Crystal  Space group  System  Method  Result
γ-trititanium pentaoxide  -  phosphorus-on-oxygen substitution (P(O)) (site 1 of 3), 1 out of 20  r²SCAN  lattice parameter along the a axis 10.07 Å; lattice constant b 5.147 Å; unit-cell edge length c 7.377 Å; mean dopant–neighbour distance over the 4 closest atoms 2.290 Å; per-atom volume change ΔV/V_0 3.978 %
Zn₃Cd₂S₂Se₃ (100)  Imm2, no. 44  4.0 Å thick layer  LDA  IP 5.81 eV